[r2SCAN+rVV10] PtSrH3 (C2/c): density = 7.44 g/cm³, decomposition energy ΔE_d (compound minus competing phases) = 15 meV per atom, atomisation energy per atom = 3.67 eV per atom
[HSE] double perovskite NbInBa2O6: calculated electronic band gap = 5.1 eV
[r²SCAN] HfGeO4 (I41/amd): density = 7.52 g/cm³, decomposition energy ΔE_d (compound minus competing phases) = 20 meV per atom, atomisation energy per atom = 6.41 eV per atom
[r2SCAN+U] Cu5O6 (P2/m): formation energy from the elements = -0.5 eV per atom
[r²SCAN] Sc23VO32 (P4/mmm), wavelength: 633, thickness: 10: reflectance difference between polarizations at 633 nm = 3 points, mean absorption cross section per unit volume of a small sphere in water at wavelengths from 400 to 700 nm = 18.5 μm² per μm³, mean absorption cross section per unit volume of a small sphere in water at wavelengths from 700 to 1350 nm = 32.1 μm² per μm³, average interband ε_2 from 800 to 2500 nm = 1.2
[r²SCAN] Cu3Cd2Zn (P63/mmc): volume per atom = 15 Å³/atom
[HSE] PbSiF6 (P2/c): calculated electronic band gap = 7.6 eV
[r2SCAN+rVV10] Be2SiAs2Te (I-4m2), (100) surface: surface formation energy = 1.0 J/m²
[r²SCAN] SrPt2S3 (P41212): formation energy from the elements = -1.1 eV per atom
[isotropic Eliashberg theory in r2SCAN] TiNb3 (P2/m): T_c (iso. Eliashberg, r2SCAN, incl. any SOC correction) = 15.4 K
[PBE0] orthorhombic ZrPbO3: formation energy from the elements = -2.6 eV per atom
[r²SCAN] AlCu4Si(001) surface (Amm2): surface formation energy = 1.1 J/m²
[r2SCAN+rVV10] GaB4N4 (P-6m2): reflectance difference between polarizations at 1550 nm = 80 points
[HSE] AlGa3P4 (I-42m): volume per atom = 20 Å³/atom
[Meep, on r2SCAN] Al3Mo4Ge5 (P3212): wire-grid polarisation extinction ratio for 365 nm light = 53.5 dB, WGP transmission T (λ = 365 nm) = 59 %
[r2SCAN+rVV10] tetragonal Y2Ge2O7(001) surface: IP = 6.0 eV